Q: What does r²SCAN give for monoclinic NaCrP2S6(1 0 -1) in P21/c?
A: The surface energy is 0.08 J/m².